Computed values

the aqueous species Zn(C₃H₄N₂)(H₂O)₅²⁺ (octahedral, singlet, ligand bound by 1 ring N, protonated at ring N; ligand, in any protonation state: imidazole) was studied in B3LYP-D4/C-PCM with 12 explicit outer waters, where its dav(Zn–N_ring) equals 2.079 angstrom, its ⟨r(Zn–OH2)⟩ equals 2.172 angstrom, its nHB donated to outer-shell waters equals 10 and its hydrogen-bond number NHB (donor: outer waters, acceptor: solute) equals 3.